DFT results

Crystal	Symmetry	System	Method	Remark	Result	expt.
InAlAs2	Ima2	neutral Al-on-In antisite (site 1 of 2), 32-atom cell, from the pure elements	DFT-PBE	-	ΔEf -0.47 eV	-
MnSb	P63/mmc	-	vdW-DF2	-	net magnetic moment μ 1.51 Bohr magnetons per atom	saturation moment per atom = 1.75 μB (NiAs type, extrapolated to 0 K)
AlCl3	-	Ge-on-Al substitution (Ge_{Al}) in a sheet, dopant: Ge, 12.5%	BLYP	-	electron affinity χ 6.35 eV	-
Mg6Zn3CdO10	Pm	-	SevenNet-0 (machine-learned potential)	-	bulk elastic modulus 152 GPa	-
GeSi5(010) slab	Imm2	H-terminated 11.6 Å slab	HSE06@PBE	-	IP 4.92 eV	-
Sr2MoRuO6(100) slab	I4/m	8.4 Å thick film	DFT-PBE	doubtful: the gap is so narrow that the bands may be crossed or inverted	calculated energy gap 0.11 eV	-
Ge2SiN4	P21/m	-	DFT (LDA)	-	calculated largest spacing between adjacent energy levels near the Fermi level 3.087 eV; calculated electronic gap between occupied and empty levels 3.087 eV	-
monoclinic InGaO3	C2/m	-	TPSS	-	calculated energy gap 1.42 eV	band gap = 3.3 eV (β-Ga2O3 type, approximate)